{"compound": "Mo(cyclo-CCHCHCHCHCH)* → Mo* + cyclo-CCHCHCHCHCH* on Mo(321)", "method": "r2SCAN+rVV10//rev-vdW-DF2", "remark": "the same calculation in rev-vdW-DF2 missed its lab check; the barrier may be far too high, as the path may not begin at the reactant's lowest pose", "reaction barrier measured from the adsorbed reactant [eV]": 1.46}
{"compound": "conversion of the ring species cyclo[CH(O)CHCHCHCHCH]* to cyclo[CCHCH(O)CHCHCH]* with release of H* onto Rh(211)", "method": "rev-vdW-DF2", "remark": "this method missed its lab check", "reaction barrier measured from the adsorbed reactant [eV]": 0.88}
{"compound": "reaction H2* → 2 H* on Ru(0001) precovered with 1.9 dmpd per nm²", "system": "1.59 nm² cell, dmpd: 2,4-dimethylpentadienyl", "method": "RPBE//rev-vdW-DF2", "remark": "an adsorbed state may be short-lived", "reaction barrier measured from the adsorbed reactant [eV]": 0.01}
{"compound": "ring opening of adsorbed cyclo[C(CH₂CH₃)(O)CHCHCHCH] to CH₃CH₂C(O)CHCHCHCH* on Ni(111)", "method": "RPBE//rev-vdW-DF2", "reaction barrier measured from the adsorbed reactant [eV]": 0.73}
{"compound": "the reaction Ir(EtCp)(cod)* → Ir(cyclo[CCH2CH2CHCHCH2CH2CH])(EtCp)* + H* on Ir(111) precovered with 0.6 (EtCp) per nm²", "system": "1.61 nm² cell, cod: 1,5-cyclooctadiene", "method": "r2SCAN+rVV10//rev-vdW-DF2", "remark": "the same calculation in rev-vdW-DF2 missed its lab check on clean surfaces' barriers", "reaction barrier measured from the adsorbed reactant [eV]": 0.49}
{"compound": "the reaction CH3OH* → CH3O* + H* on Si-terminated CoSi2(111)", "method": "optB88-vdW//rev-vdW-DF2", "remark": "the same calculation in rev-vdW-DF2 missed its lab check", "reaction barrier measured from the adsorbed reactant [eV]": 0.35, "transition-state energy relative to the gas-phase reactant [eV]": -0.21}
{"compound": "the reaction SiCl2CH3* → CH3* + SiCl2* on Si-terminated Mo3Si(110)", "method": "rev-vdW-DF2", "remark": "this method missed its lab check", "reaction barrier measured from the adsorbed reactant [eV]": 1.09}
{"compound": "the reaction HN(CH3)2* → N(CH3)2* + H* on Si-terminated NiSi2(111)", "method": "r2SCAN+rVV10//rev-vdW-DF2", "remark": "the same calculation in rev-vdW-DF2 missed its lab check", "reaction barrier measured from the adsorbed reactant [eV]": 1.16, "transition-state energy relative to the gas-phase reactant [eV]": -0.19}
{"compound": "splitting of adsorbed Ta(NH₂)I₄ into adsorbed Ta(NH₂)I₃ and one iodine adatom on the nitrogen-terminated (10-11) plane of epsilon-phase TaN", "method": "RPBE//rev-vdW-DF2", "remark": "the barrier may be far too high, as the path may not begin at the reactant's lowest pose", "reaction barrier measured from the adsorbed reactant [eV]": 0.70}
{"compound": "bond scission in MoOBr₄* yielding MoOBr₃* + Br* on hexagonal MoSi₂(10-11) terminated by Si atoms", "method": "RPBE//rev-vdW-DF2", "remark": "the surface itself rearranges; the top lies below the separated reactants or products", "reaction barrier measured from the adsorbed reactant [eV]": -0.01, "transition-state energy relative to the gas-phase reactant [eV]": -1.51}
{"compound": "the reaction Al(CH3)2ClF* → Al(CH3)2Cl* + F* on Al-terminated γ-TiAl(110)", "method": "rev-vdW-DF2", "remark": "this method missed its lab check", "reaction barrier measured from the adsorbed reactant [eV]": 1.15}
{"compound": "the reaction SiHI2* → SiHI* + I* on Si-terminated PtSi(011) (axes b < a < c)", "method": "rev-vdW-DF2", "remark": "this method missed its lab check; the saddle has no imaginary mode on a rigid slab", "reaction barrier measured from the adsorbed reactant [eV]": 0.15}